Calculated properties

Calculations on the WO(C₂H₅)Cl₃* fragmentation step giving WOCl₃* + C₂H₅* on an W(110) slab with r²SCAN+rVV10//rev-vdW-DF2 (remark: this method puts whole depositions too far uphill) yield a reaction energy with each species adsorbed separately of -1.06 eV. With r2SCAN, we obtain for the 20 O atoms (those within 4 Å of the defect) at an O vacancy holding one H (charge -1; as H on metal; the missing O was bonded to 2 In and 2 Zn; nearest metals In at 1.3 Å, In at 1.7 Å, In at 2.8 Å, Zn at 3.8 Å and Ga at 3.8 Å) in amorphous In-Ga-Zn oxide (In:Ga:Zn = 3:1:2) (remark: not checked against measurements; a learned potential made the glass; metals trap two of the electrons, and in HSE06 such forms are almost never as stable as charge +1; without the cell's charged background, about 0.2 eV higher per unit of positive charge) a mean initial-state chemical shift in O 1s binding energy with respect to the same sites in the defect-free host of -0.14 eV. Calculations on the etch step (*Ge)3GeH + H2(g) → (*Ge)2GeH2 + *GeH (H2 breaking the Ge-Ge back bond) on Ge(111), with one H on each top Ge atom (1.25 nm² cell) with transition-state theory on HSE06-D3(BJ)//r²SCAN+rVV10 with a ωB97M-V cluster correction (remark: r2SCAN+rVV10 missed its lab check on barriers) yield a decadic logarithm of the barrier-crossing frequency per vacant site in s⁻¹ from the gas at 1 Torr and 25 °C of -44.6, a decadic logarithm of the barrier-crossing frequency per vacant site in s⁻¹ from the gas at 1 Torr and 250 °C of -23.4 and a decadic logarithm of the barrier-crossing frequency per vacant site in s⁻¹ from the gas at 1 Torr and 600 °C of -12.2. With HISS, we obtain for ordinary oxygen site in the vicinity of the interface of amorphous Al₂O₃ on amorphous InGaZnO₄ (1.6 Å into the amorphous InGaZnO4 from interface 2, total charge +1, reaction: O-H → H on another O, sought towards the channel's middle) (remark: one path at one site in one model; an end point may not be fully relaxed; may include a change elsewhere in the stack; the reactants have a lower arrangement; the products have a lower arrangement; not checked against measurements) a total-energy change from initial to final state of -0.41 eV. With B2GP-PLYP-D3(BJ)//ωB97X-D3(BJ), we obtain for the gas-phase EI fragmentation TiHCl₃ + e⁻ → [TiHCl₂]⁺ + Cl + 2e⁻ (remark: not checked against measurements; a ground state's spin is unsure) a 0 K thermochemical threshold energy of 12.85 eV. Calculations on interstitial H in amorphous Ga-Zn-O with an Ga/Zn atomic ratio of 1/2 (mean of the samples) with DD-PBE0 (remark: a learned potential made the glass; the activation energy is too high, to judge by measurements) yield a long-range migration enthalpy Em from the ground-state site, q = +1 of 1.48 eV. With r2SCAN, we obtain for Mg-doped m-HfO₂ (P21/c), 3.12 cat% Mg, with 1.56% compensating O vacancies (fully relaxed, single Hf₃₁MgO₆₃ SQS) an average clamped static dielectric constant of 17.3, a lowest principal static κ at fixed strain of 14.5, an ε2^S (static, ε1^S ≤ ε2^S ≤ ε3^S, principal values) of 18.1 and a largest principal static relative permittivity ε^S of 19.5. Calculations on hexagonal gallium mononitride in P6₃mc, #186 (wurtzite, uniaxial tension along [21̄1̄3], all other stress components relaxed) with r2SCAN yield a bond distance r_Ga–N (bond with the largest elongation, ε_tensile = 0%) of 1.955 Å, a bond distance r_Ga–N (bond with the largest elongation, ε_tensile = 1%) of 1.961 Å, a bond distance r_Ga–N (bond with the largest elongation, ε_tensile = 2.5%) of 1.971 Å, a bond distance r_Ga–N (bond with the largest elongation, ε_tensile = 5%) of 1.990 Å, a bond distance r_Ga–N (bond with the largest elongation, ε_tensile = 7.5%) of 2.011 Å and a bond distance r_Ga–N (bond with the largest elongation, ε_tensile = 10%) of 2.037 Å. With r²SCAN ΔSCF on HSE06 geometries, we obtain for an Al atom (bonded to 5 O at 1.81 to 1.91 Å; 2.1 Å from the defect's centre; 1.8 Å into the amorphous Al2O3 from the interface at the Ga face (0001) of GaN) at an O vacancy (charge 0; 0.8 Å into the amorphous Al2O3 from the interface at the Ga face (0001) of GaN) in a stack of Al₂O₃-covered GaN(0001) (remark: atoms' shifts narrowly missed their lab check; one small model of the interface; the glass has partly ordered; the frozen core made Al's shifts 12% off in test molecules) an Al 2p BE shift (reference: mean peak position inside the amorphous Al₂O₃, defect absent) of -0.46 eV. Calculations on the gas-phase protolysis Pt(acac)2 + CH3OH → Pt(CH3O)(acac) + Hacac (Hacac: acetylacetone (enol), acac: acetylacetonate) with collision-limit rate theory on PW6B95-D3(BJ)//ωB97X-D3(BJ) (remark: the same calculation in ωB97M-V missed its lab check on rates; no saddle was found, and the real rate may be far lower) yield a log10 of an upper limit on the rate constant (cm³ molecule⁻¹ s⁻¹) at 100 °C in the high-pressure limit of -34.2, a log10 of an upper limit on the rate constant (cm³ molecule⁻¹ s⁻¹) at 200 °C in the high-pressure limit of -28.3, a log10 of an upper limit on the rate constant (cm³ molecule⁻¹ s⁻¹) at 300 °C in the high-pressure limit of -24.5 and a log10 of an upper limit on the rate constant (cm³ molecule⁻¹ s⁻¹) at 400 °C in the high-pressure limit of -21.8. Calculations on the gas-phase dissociative electron attachment e⁻ + Ru(allyl)Cl(CO)2 → Ru(allyl)(CO)2⁻ + Cl with B2GP-PLYP-D3(BJ)//ωB97X-D3(BJ) (remark: not checked against measurements) yield a 0 K thermochemical threshold energy of 0.97 eV. With r²SCAN+rVV10//rev-vdW-DF2, we obtain for H/RuSi(110) with mixed Ru/Si termination (CsCl-type) (slab cell with a surface area of 0.97 nm²) (remark: not checked against measurements) an average formation energy per adsorbate at a coverage of 14.4 nm⁻², relative to gas-phase H₂ of -0.23 eV and an average formation energy per adsorbate at a coverage of 16.5 nm⁻², relative to gas-phase H₂ of -0.22 eV. Calculations on the Al vacancy on Al/Ni-terminated D513 Ni2Al3(01-11) (ideal bulk truncation, energetically most favorable termination) with r²SCAN + transition-state theory with r²SCAN vibrations (remark: this method missed its lab check on pure metals' adatoms; its lowest form is Ni vacancy plus Ni on Al's site; a lower form of the defect may exist; this ideal face wouldn't be stable in equilibrium) yield a log10 of the single-defect diffusivity in the [100] direction in cm² s⁻¹ at 300 °C of -7.4, a decimal logarithm of the thickness-weighted surface mass diffusivity δD in cm³/s at 100 °C, [100] direction, in the stoichiometric crystal of -38.5, a decimal logarithm of the thickness-weighted surface mass diffusivity δD in cm³/s at 300 °C, [100] direction, in the stoichiometric crystal of -28.1 and a decimal logarithm of the thickness-weighted surface mass diffusivity δD in cm³/s at 400 °C, [100] direction, in the stoichiometric crystal of -25.2. Calculations on Ge on Si's site in beta-Si3N4 in P63/m with DD-RSH-CAM yield a transition level (0/2-) above Ev of 5.55 eV and a transition level (0/2-) below Ec of 1.34 eV. With PBEsol, we obtain for the band of the antisymmetric Ge-H stretch of GeH3 bonded to Si (one mode per cell) at the reacting site after the step GeH4(g) → GeH3* + H* (at two bonded surface atoms (bare Si and bare Si)) on otherwise H-passivated (110) surface of Si (1.3 nm² per periodic cell) (remark: not checked against measurements; the product may have lower forms; rough, from few k-points) an IIR per cell (in-plane, x + y) of 180 km/mol. Calculations on Ga2O3 in C2/m (β-gallia-type structure, axes b < c < a, β = 104°, in uniaxial strain normal to (001), lateral lattice held) with r2SCAN (remark: past the first instability in r2SCAN) yield a minimum eigenvalue of the acoustic tensor at 10.5% tensile strain of -31.4 GPa. Calculations on the reaction H2O(g) → O(surface) + H2(g) on rhodium (100) surface, bare before adsorption, with 10.5 × 10¹⁴ O atoms/cm² adsorbed (1.15 nm² slab cell) with r²SCAN+rVV10 (remark: this method missed its lab check; a rebuilt layer, which a real surface needn't reach; its electronic state is in doubt) yield an avg. reaction energy, zero to current coverage of 0.54 eV. With rev-vdW-DF2//r²SCAN+rVV10, we obtain for the reaction ZrCl2* + 2 F* → Zr vacancy + ZrF2Cl2(g) at a top Zr atom (originally bonded to 6 F) on a-ZrF₄ (1.39 nm² slab cell) (remark: not checked against measurements; a state may be metastable; one site of one small amorphous model) a desorption energy (E_des) of the etch product of 2.00 eV. With ωB97M-V/SMD//B3LYP-D4, we obtain for the aqueous reaction of HF₂⁻ with [B(OH)₃-OSiH₃]⁻ (a cluster representing borosilicate glass) that breaks the B–O bond (1 M etchant, +3 explicit H2O, dissociative route) (remark: this method missed its lab check; continuum solvation is poor at so high a charge) an electronic energy change on forming the reactant complex from the isolated reactants of -53.1 kJ mol⁻¹, an electronic energy of the first transition state relative to the separated reactants (B-O breaks and H transfer) of -20.5 kJ/mol, an electronic energy of the intermediate relative to the separated reactants (with the bond broken and nothing in its place) of -65.9 kJ/mol, an E_elec of the B–F bond-forming transition state TS2 relative to the sum of the isolated reactant energies of -33.4 kJ mol⁻¹ and an electronic energy ΔE of the product complex referenced to the free reactants of -64.4 kJ mol⁻¹. Calculations on the gas-phase reaction SiEt2 → SiEt + Et with a collision-limit estimate on ωB97M(2)//PBE0-D3(BJ) (remark: not checked against measurements) yield a log₁₀ of the upper-bound high-pressure-limit rate coefficient in s⁻¹ at 200 °C of -13.3, a log₁₀ of the upper-bound high-pressure-limit rate coefficient in s⁻¹ at 300 °C of -7.6 and a log₁₀ of the upper-bound high-pressure-limit rate coefficient in s⁻¹ at 400 °C of -3.5. With transition-state theory on rev-vdW-DF2//r²SCAN+rVV10, we obtain for the reaction MoF6 → MoF5* + F* at a full inhibitor layer of acetic acid (bound by AcOH → C2H3O2* + ½ H2; 5.6 per nm²) on bare TiN(100) (1.78 nm² cell, gas at 10 Pa) (remark: not checked against measurements; each molecule is taken to wait as the bound ion; from a constrained structure, not a true saddle; its electronic state is in doubt; other bonds change too; the adsorbed precursor is ionized, so this holds only at about one per cell; the inhibitors move aside, over an unknown barrier; the product can fall back, so it assumes a further step that takes 1 s; the top may be a constrained point on the way into the layer; with estimated vibrations) a log₁₀ of the net reaction rate per surface site (s⁻¹) at 250 °C, side reactions ignored of -4.5, a log₁₀ of the net reaction rate per surface site (s⁻¹) at 400 °C, side reactions ignored of -4.1 and a log₁₀ of the net reaction rate per surface site (s⁻¹) at 550 °C, side reactions ignored of -5.7. With ωB97M-V//ωB97X-D3(BJ), we obtain for gaseous MnCl(CO)5 (name: pentacarbonylchloromanganese) (remark: not checked against measurements) an adiabatic electron affinity (AEA) of 1.19 eV and an anion VDE of 2.14 eV. Calculations on Ni(CH₃N(CH₃)CH₂C(CH₃)O)* → Ni* + CH₃N(CH₃)CH₂C(CH₃)O* on the Si-terminated NiSi₂(111) surface with harmonic transition-state theory on RPBE//rev-vdW-DF2 (remark: the surface itself rearranges; an earlier saddle may be higher) yield a log10 of the rate constant of the forward reaction in s⁻¹ at 200 °C of 8.0, a log10 of the rate constant of the forward reaction in s⁻¹ at 300 °C of 8.9, a log10 of the rate constant of the forward reaction in s⁻¹ at 400 °C of 9.5 and a log10 kb (s⁻¹ per site, unit coverages) at 300 °C of 10.4. Calculations on the aqueous oxidation of the Si-H bond of Si(OSiH3)3-H (a cluster model of silicon's native oxide) by peracetic acid with HF (extra explicit H2O: 3, etchant: 1 M and preassociated, oxidation: multistep) with ωB97M-V/C-PCM//B3LYP-D4 (remark: this method missed its lab check) yield a Gibbs free energy barrier at 25 °C (largest rise from the reactants or any preceding minimum) of 121.9 kJ mol⁻¹ and a common logarithm of the transition-state theory (TST) rate per bond per second with 1 molar pre-associated etchant at 25 °C of -8.6. Calculations on C on Si's site next to Mg on Si's site in alpha-quartz SiO2 in P3221 (charge -2) with r2SCAN yield an atoms-in-molecules (AIM) charge of one silicon atom 3.9 Å from the defect's center of 3.21 e, an atoms-in-molecules (AIM) charge of one oxygen atom 4.2 Å from the defect's center of -1.62 e and an atoms-in-molecules (AIM) charge of one silicon atom 4.5 Å from the defect's center of 3.20 e. With scalar-relativistic MP2, we obtain for the isolated neutral F–La diatomic system (collision: head-on, energy: CM frame, electronic state: lowest found) (remark: not checked against measurements) a distance of closest approach at 1 eV of 1.455 Å, a distance of closest approach at 3 eV of 1.412 Å, a distance of closest approach at 10 eV of 1.304 Å, a distance of closest approach at 30 eV of 1.141 Å, a distance of closest approach at 100 eV of 0.929 Å and a distance of closest approach at 300 eV of 0.723 Å. With BEEF-vdW on rescaled rev-vdW-DF2 geometries, we obtain for the RhAl(110) slab with one Ag atom substituted at the Rh site 0.2 Å below its Al/Rh-terminated surface (remark: the same calculation in rev-vdW-DF2 missed its lab check on pure metals) a substitution energy of Ag for Rh relative to bulk Ag and bulk Rh of 1.20 eV and a segregation energy relative to the equivalent site 4.3 Å below the surface (negative if this site is favored) of -1.45 eV. With r²SCAN+rVV10, we obtain for the 180° domain wall on (010) in polar orthorhombic (Pca21) HfO₂ (with the tetragonal pattern reversed and the polar layers shifted by half a cell) (remark: not checked against measurements) a computed bandgap (of a single domain, on the supercell's k-mesh) of 5.0 eV, a computed bandgap (with the walls, on the supercell's k-mesh) of 4.2 eV, a VBM energy measured from the VBM of a single domain of 0.51 eV and a conduction band minimum relative to that of a single domain of -0.25 eV. Calculations on the gas-phase dissociative electron attachment e⁻ + NiCl2(SMe2) → NiCl(SMe2) + Cl⁻ with r²SCAN-D4//ωB97X-D3(BJ) (remark: not checked against measurements) yield a 0 K thermochemical threshold energy of -0.13 eV. With PBEsol, we obtain for boron-doped wurtzite Al₀.₇₅Sc₀.₂₅N (8.33% of cation sites) ((0001) layer biaxially strained by +1%, one quasi-random Al₃₂Sc₁₂B₄N₄₈ structure, one polar domain) (remark: the same calculation in r2SCAN+rVV10 missed its lab check) a piezoelectric charge constant d33,f of a clamped film, perpendicular to the film plane of 13.88 pm/V. With r²SCAN+rVV10, we obtain for single In atom on freestanding 1T-PtSe₂ monolayer with one Se vacancy in the top Se layer (adsorbed from above) (remark: this method missed its lab check) a z coordinate relative to the sheet's mid-plane of 2.20 Å. With HISS, we obtain for H_i near the m-HfO₂(001)/a-SiO₂ interface (3.2 Å deep in the amorphous SiO₂ measured from interface #2, number of bonds: 1 to O for charge +1 e, 1 to Si for charge -1 e) (remark: one site in one model; its depth differs with its charge; the same calculation in HSE06 missed its lab check) a spacing of the (q/q−1) and (q+1/q) charge transition levels, U_eff = ε(q/q−1) − ε(q+1/q), at q = 0 of -2.46 eV.